Computed values

According to r2SCAN, Cu3PSe2S2 (Pmn21, No. 31) has a magnetization M of 0.0 μ_B/atom.
At the r2SCAN level, a (01-15) slab of Sc2Fe3Al (R-3m, No. 166) shows a specific surface energy of 1.8 J/m2.
At the Boltzmann equation in r²SCAN level, In2AlN3 (Cm, No. 8) (temperature: 300) shows a r2SCAN direction-averaged lattice thermal conductivity κL at 300 K of 49.71 W/(m K), a minimum principal component of κph(300 K) from the BTE at the r²SCAN level of 42.01 W/(m K), a κL anisotropy (max/min) at 300 K from the r²SCAN phonon BTE of 1.47, a mean fractional phonon linewidth ⟨Γ/ω⟩ at T = 300 K from r²SCAN of 0.4 % and a coherence fraction κC/(κP + κC) at 300 K from r2SCAN BTE calculations of 0.00 %.
According to r²SCAN+rVV10, Cd3TeS2 (Fdd2) has a volume of 28 Å^3/atom.
According to Boltzmann equation in the hybrid HSE06, Cu2CoSiO5 (C2/m) (remark: without scattering by spins) has a lattice thermal conductivity anisotropy ratio κ_max/κ_min at 300 K (BTE, HSE06) of 2.53, a lattice thermal conductivity along the least conductive direction at 300 K (BTE, HSE06) of 1.69 W/(m K) and an average lattice thermal conductivity at 300 K from the Boltzmann transport equation (HSE06) of 2.92 W/(m K).
At the r2SCAN level, a (112) slab of NaCu2PSe4 (I-42m, No. 121) shows a specific surface energy of 0.3 J/m2.
According to linear response in r²SCAN, Tb4Se5 (I4/m) has a dimensionless e-ph coupling constant of 0.37.
At the PBEsol level, NdCu4Hg (F-43m, No. 216) shows a volume of 16 Å^3/atom.
At the r2SCAN level, the (110) surface of Nb2Pd3Se8 (Pbam) shows an ionization energy of 5.4 eV.
According to AMSET without the carriers' screening of phonons (r²SCAN's bands fitted to HSE06's, with spin-orbit coupling), LiCuIn2Se4 (I-4, No. 82) has a Fröhlich scattering fraction for holes in the impurity-free crystal at 900 K of 96 %, a p-type power factor anisotropy at 900 K (AMSET, best-axis peak over worst-axis value at the same doping) of 1.2, a maximum p-type power factor along the best axis at 900 K from AMSET of 16.6 μW/(cm K²), an AMSET electrical conductivity at 900 K for a hole concentration of 10¹⁹ cm⁻³ of 11 S/cm and a hole drift mobility μ computed using AMSET at a carrier density of 10¹⁹ cm⁻³ and 900 K of 7 cm²/(V s).
According to r²SCAN, harmonic, Cr6O11 (P-1) (element: O) has a lowest zone-center optical phonon frequency from r2SCAN (imaginary modes shown as negative) of 141 1/cm, a max. phonon frequency at q = 0 (r2SCAN, without NAC) of 661 1/cm, an ω_min at cell-doubling q-points (r2SCAN, negative if imaginary) of 75 1/cm, a most negative vibrational frequency with the r2SCAN meta-GGA (0 if all frequencies are real) of 0 1/cm, a highest phonon frequency calculated with r2SCAN of 667 1/cm and a centre of gravity of the r²SCAN vibrational density of states of 413 1/cm.
According to Boltzmann equation in r²SCAN, with Fe's mass set to 101.1, SrFeO4 (I41/a) (temperature: 300, mass of: Fe, mass: 101.1) has a mean fractional linewidth ⟨Γ/ω⟩ at T = 300 K from the phonon BTE (r2SCAN, one element assigned a different mass) of 3.91 %, a wave-like tunneling fraction of the lattice thermal conductivity at 300 K from the Boltzmann transport equation in r2SCAN with the mass of one element altered of 17.69 %, a Γ_4ph/Γ_total of heat-carrying phonons at 300 K (r2SCAN, BTE, mass of one element changed) of 14.5 % and a κ-weighted median phonon MFP at 300 K with mass substitution on one element (Boltzmann transport, r2SCAN meta-GGA) of 6.5 nm.